Simulation summary

r²SCAN predicts that S migration by the vacancy mechanism in 3C-SiC [F-43m] (path: the lowest for long-range travel, on Si's site, paired with a vacancy of Si, charge +1) (remark: a rival form or path lies close; not checked against measurements) has an E<sub>m</sub>(ΔV/V<sub>0</sub> = -1.5%, hydrostatic strain) of 5.783 eV, an E<sub>m</sub>(ΔV/V<sub>0</sub> = +1.5%, hydrostatic strain) of 5.465 eV, a migration energy at -2% biaxial strain in the (001) plane for the most favorable orientation of 5.542 eV, a migration energy at +2% biaxial strain in the (001) plane for the most favorable orientation of 5.111 eV, a minimum hopping barrier among orientations at ε = -1% under uniaxial stress σ ∥ [110] of 5.695 eV and a minimum hopping barrier among orientations at ε = +1% under uniaxial stress σ ∥ [110] of 5.556 eV.
r²SCAN predicts that Ar<sub>i</sub> diffusion in rutile germanium(IV) oxide (path: the lowest for long-range travel along one line, charge 0) (remark: not checked against measurements) has an E<sub>m</sub>(ΔV/V<sub>0</sub> = -1.5%, hydrostatic strain) of 0.294 eV, an E<sub>m</sub>(ΔV/V<sub>0</sub> = +1.5%, hydrostatic strain) of 0.213 eV, a diffusion barrier at -2% equibiaxial strain in the (001) plane of 0.446 eV, a diffusion barrier at +2% equibiaxial strain in the (001) plane of 0.212 eV, a minimum hopping barrier among orientations at ε = -1% under uniaxial stress σ ∥ [100] of 0.215 eV and a minimum hopping barrier among orientations at ε = +1% under uniaxial stress σ ∥ [100] of 0.192 eV.